Q: What does RPBE//rev-vdW-DF2 give for CF2O_ads on rhodium (111) (remark: the same calculation in rev-vdW-DF2 missed its lab check)?
A: The surface binding energy of the adsorbate, E_b (negative if bound) is 0.31 eV and the formation energy relative to H2O(g), CH4(g), HF(g) and H2(g) is 3.30 eV.

Q: What does HSE06 on r²SCAN+rVV10 geometries give for the tetragonal (P42/nmc) phase of ZrO2 with cation-site Nb on 12.5% of cation sites and anion-site N on 6.25% of anion sites (no applied stress, one SQS realization with cell contents Zr28Nb4O60N4) (remark: not checked against measurements)?
A: The offset of the highest occupied level from that of the polar Pca2_1 phase, aligned at the anions is -0.12 eV and the CBM position referenced to the CBM of the polar Pca21 phase, using anion alignment is 0.27 eV.

Q: What does PBE0-D3(BJ)/SMD//B3LYP-D4 with no outer waters give for the aqueous complex-formation reaction Ag(H2O)5⁺ + CN⁻ = Ag(CN)(H2O)2⁰ + 3 H2O (ligand, in any protonation state: cyanide) (remark: the same calculation in ωB97M-V/SMD missed its lab check; the method's mean absolute error on like measurements is 8.8 log units; a structure keeps a stray imaginary mode)?
A: The log10 K_assoc at T = 25 °C is 21.1.

Task: estimate the HSE06 on r²SCAN+rVV10 geometries result for the 180° domain wall on (10-10) in wurtzite Al0.833Mg0.111Ta0.056N (the zigzag inversion boundary IDB*, one random arrangement of 216 sites) (remark: not checked against measurements).
Answer: domain wall energy 218 mJ/m² and average Peierls-type barrier for one-step motion of a flat domain wall 367 mJ/m²